First-principles data

HSE predicts that a Zr dopant on a Ti site (Zr_Ti) (8-fold site) in Ti3MoRh2 intermetallic in P4/mmm (1 out of 12) has a density of states within about 0.4 eV of the Fermi level of 0.463 states/eV per atom. r²SCAN gives platinum palladium arsenide (PtPd5As) in P4/mmm a density of states within about 0.4 eV of the Fermi level of 0.745 states/eV per atom. GGA-PBEsol predicts that In substituting for Sn in SnGe3 in I-42d (1 in 8) has a density of states within about 0.4 eV of the Fermi level of 0.138 states/eV per atom. GGA-PBEsol gives a Ca dopant on a Mg site (Ca_Mg) in MgHf2Zr intermetallic in P4mm (1 out of 9) a density of states within about 0.4 eV of the Fermi level of 0.914 states/eV per atom. GGA-PBEsol predicts that Ca2Hf3ZrIr4 in C222 has a density of states within about 0.4 eV of the Fermi level of 0.612 states/eV per atom and an energy of mixing from CaHf2Ir2 and CaZr2Ir2 in the I4/mmm structure of 0.686 meV/atom. vdW-DF-cx predicts that an Au dopant on a Zn site (Au_Zn) in YPdZn intermetallic in P31m (1 out of 9) has a density of states within about 0.4 eV of the Fermi level of 0.642 states/eV per atom. AM05 gives a Cd dopant on an Ag site (Cd_Ag) in Ca3Ag2Al7 intermetallic in R-3m (1 out of 8) a density of states within about 0.4 eV of the Fermi level of 0.390 states/eV per atom. vdW-DF-C09 predicts that magnesium scandium niobium nitride (MgScNb2N4) in P2/m has a density of states within about 0.4 eV of the Fermi level of 0.353 states/eV per atom.